According to HISS, Os at the Hf position (Os(Hf)) in monoclinic hafnia in P2₁/c (total spin moment of 2 μB in the +2 charge state and 3 μB in the +1 charge state) has an offset ΔQ of the potential energy curve minima for charge states +2 and +1 of 4.79 amu^½ Å and a ΔR_max between charge states +2 and +1 of 0.48 Å.